First-principles data

## SrCu2In5(001) (C2/m), 12.1 Å thick layer
r²SCAN results
work function: 4.28 eV

## Mg2Y3Au3In (Amm2), (010) surface, 19.5 Å film
r²SCAN results
work function: 3.51 eV

## In2Te (P-3m1), (0001) surface, 16.6 Å film
r²SCAN results
work function: 3.63 eV

## LaScP(100) (I4/mmm), 6.3 Å thick layer
PBEsol results
work function: 3.01 eV

## SrScSn, film, in (100) orientation,, ca. 7 Å thick, in the ordered crystal's own setting
rev-vdW-DF2 results
work function: 3.43 eV

## CaPt3Si(100) (I4mm), 8.0 Å thick layer
r²SCAN results
work function: 4.08 eV

## La3Te2S(11-20) (P-3m1), 8.6 Å thick layer
PBEsol results
work function: 2.79 eV

## CaNiSi2(11-20) (P63/mmc), 7.7 Å thick layer
r²SCAN+rVV10 results
work function: 4.01 eV

## Ba3Zn2Ge4(001) (C2/m), 8.9 Å thick layer
HSE06 results
work function: 3.36 eV

## TaNbMoP3(010) (Cm), 8.2 Å thick layer
HSE03+SOC results
work function: 4.24 eV

## MgY2Au(110) (P4/mmm), 12.9 Å thick layer
HSE06 results
work function: 3.57 eV

## MoFe2B4 (Immm), (001) surface, 12.5 Å film
PBEsol results
work function: 4.68 eV